Calculations on a free-standing (101) film of 8 cation layers cut from polar orthorhombic (Pca21) ZrO2 (polar axis c, with 5 H2O taken up on each face per 37 Å² cell) with r2SCAN+rVV10 (remark: not checked against measurements; it may have no barrier to the lower form; only metastable) yield a relaxation of the metal-layer spacing d_1,2 compared with the bulk crystal (first layer on the positive side of the polarization) of -8.9 %, a relaxation of the metal-layer spacing d_2,3 compared with the bulk crystal (first layer on the positive side of the polarization) of 2.9 %, a relaxation of the metal-layer spacing d_3,4 compared with the bulk crystal (first layer on the positive side of the polarization) of 1.3 %, a relaxation of the metal-layer spacing d_4,5 compared with the bulk crystal (first layer on the positive side of the polarization) of 0.8 %, a relaxation of the metal-layer spacing d_5,6 compared with the bulk crystal (first layer on the positive side of the polarization) of 1.1 % and a relaxation of the metal-layer spacing d_6,7 compared with the bulk crystal (first layer on the positive side of the polarization) of 1.0 %.

Calculations on a slab model of the monoclinic Hf₀.₅Zr₀.₅O₂ (010) surface (P21/c, free-standing, 6 cation layers) (alternating Hf and Zr planes, 1 × (2 N substituted for 3 O) per 27 Å² cell on each surface) with r2SCAN+rVV10 (remark: not checked against measurements) yield a relative change in interlayer spacing from the bulk value for cation layers 1 and 2 (layer 1 at the face with the higher vacuum level) of -5.6 %, a relative change in interlayer spacing from the bulk value for cation layers 2 and 3 (layer 1 at the face with the higher vacuum level) of 0.3 %, a relative change in interlayer spacing from the bulk value for cation layers 3 and 4 (layer 1 at the face with the higher vacuum level) of -0.1 %, a relative change in interlayer spacing from the bulk value for cation layers 4 and 5 (layer 1 at the face with the higher vacuum level) of 0.5 % and a relative change in interlayer spacing from the bulk value for cation layers 5 and 6 (layer 1 at the face with the higher vacuum level) of -17.5 %.

With r2SCAN+rVV10, we obtain for a free-standing (100) film of 6 cation layers cut from antipolar orthorhombic (Pbca) HfO2 (indexed on a 10.0 × 5.2 × 5.0 Å cell, with 2 HF taken up on each face per 26 Å² cell) (remark: not checked against measurements) a bulk-referenced out-of-plane strain between cation planes 1 and 2 (labeled from the surface, two-face average) of 0.0 %, a bulk-referenced out-of-plane strain between cation planes 2 and 3 (labeled from the surface, two-face average) of 0.0 % and a bulk-referenced out-of-plane strain between cation planes 3 and 4 (labeled from the surface, two-face average) of 0.1 %.

With r2SCAN+rVV10, we obtain for a substrate-free film with 8 layers of cations cut parallel to (100) from a theta-phase Al₂O₃ crystal (C2/m) (11.8 x 2.9 x 5.6 Å reference cell for hkl, uncovered surfaces) (remark: this method missed its lab check) a bulk-referenced out-of-plane strain between cation planes 1 and 2 (labeled from the surface, two-face average) of -0.1 %, a bulk-referenced out-of-plane strain between cation planes 2 and 3 (labeled from the surface, two-face average) of -0.9 %, a bulk-referenced out-of-plane strain between cation planes 3 and 4 (labeled from the surface, two-face average) of -0.1 % and a bulk-referenced out-of-plane strain between cation planes 4 and 5 (labeled from the surface, two-face average) of -0.3 %.

With r2SCAN+rVV10, we obtain for a free-standing (110) film of 8 cation layers cut from cubic (fluorite, Fm-3m) CeO2 (with 1 × (O replaced by 2 Cl) on each face per 42 Å² cell) (remark: not checked against measurements) a bulk-referenced out-of-plane strain between cation planes 1 and 2 (labeled from the surface, two-face average) of -3.8 %, a bulk-referenced out-of-plane strain between cation planes 2 and 3 (labeled from the surface, two-face average) of 1.3 %, a bulk-referenced out-of-plane strain between cation planes 3 and 4 (labeled from the surface, two-face average) of -0.4 % and a bulk-referenced out-of-plane strain between cation planes 4 and 5 (labeled from the surface, two-face average) of 0.3 %.

Calculations on a freestanding AlN thin film with (101̄0) orientation and 6 cation layers derived from the wurtzite structure (P63mc) (double-sided adsorption, 2 HCl per side per (2×1) cell of 31 Å²) with r2SCAN+rVV10 (remark: not checked against measurements) yield a bulk-referenced out-of-plane strain between cation planes 1 and 2 (labeled from the surface, two-face average) of 0.3 %, a bulk-referenced out-of-plane strain between cation planes 2 and 3 (labeled from the surface, two-face average) of 0.0 % and a bulk-referenced out-of-plane strain between cation planes 3 and 4 (labeled from the surface, two-face average) of 0.0 %.

Calculations on a freestanding anatase (I41/amd) TiO₂ (101) slab with 4 cation layers (εxx = εyy = -2%, clean slab) with r2SCAN+rVV10 (remark: this method missed its lab check) yield a bulk-referenced out-of-plane strain between cation planes 1 and 2 (labeled from the surface, two-face average) of -0.2 % and a bulk-referenced out-of-plane strain between cation planes 2 and 3 (labeled from the surface, two-face average) of -0.9 %.

Calculations on free-standing α-Ga₂O₃ in the corundum structure (R3̄c, (011̄2) slab, thickness = 4 cation layers) (5.0 x 5.0 x 13.4 Å reference cell for hkl, uncovered surfaces) with r2SCAN+rVV10 (remark: this method missed its lab check) yield a bulk-referenced out-of-plane strain between cation planes 1 and 2 (labeled from the surface, two-face average) of -12.1 % and a bulk-referenced out-of-plane strain between cation planes 2 and 3 (labeled from the surface, two-face average) of 6.2 %.

With r2SCAN+rVV10, we obtain for a free-standing (100) film of 8 cation layers cut from body-centred tetragonal (P42/mnm) GaN (5.5 x 5.5 x 3.2 Å reference cell for hkl, uncovered surfaces) (remark: this method missed its lab check) a bulk-referenced out-of-plane strain between cation planes 1 and 2 (labeled from the surface, two-face average) of -4.2 %, a bulk-referenced out-of-plane strain between cation planes 2 and 3 (labeled from the surface, two-face average) of -0.9 %, a bulk-referenced out-of-plane strain between cation planes 3 and 4 (labeled from the surface, two-face average) of -0.3 % and a bulk-referenced out-of-plane strain between cation planes 4 and 5 (labeled from the surface, two-face average) of -0.2 %.